At the ωB97M-V//PBE0-D3(BJ) level, the gas-phase reaction InH2(vinyl) → InH3 + C2H2 (remark: not checked against measurements) shows a ΔH_298K for the reaction of 157.4 kJ/mol, a free energy change ΔG for the reaction at 298 K, 1 bar of 122 kJ/mol, a free energy change ΔG for the reaction at 500 K, 1 bar of 97 kJ/mol and a free energy change ΔG for the reaction at 700 K, 1 bar of 73 kJ/mol.
According to ωB97M-V//PBE0-D3(BJ), the gas-phase reaction SiI4 + NH3 → SiI3(NH2) + HI has a ΔH_298K for the reaction of 6.4 kJ/mol, a free energy change ΔG for the reaction at 298 K, 1 bar of -1 kJ/mol, a free energy change ΔG for the reaction at 500 K, 1 bar of -8 kJ/mol and a free energy change ΔG for the reaction at 700 K, 1 bar of -16 kJ/mol.